Simulation summary

HSE06 hybrid DFT predicts that Br_I^{0} in monoclinic Cu2HgBr3I in Cm, No. 8 (35-atom supercell, referenced to the pure elements) (remark: doubtful: it includes the strain energy of another functional's geometry) has a formation energy of -0.20 eV.
rSCAN gives V_Pd^{0} in hexagonal Mg2Zr3Pd3 in P63/mcm, No. 193 (32-atom supercell, referenced to the pure elements) (remark: doubtful: it includes the strain energy of another functional's geometry) a formation energy of 2.66 eV.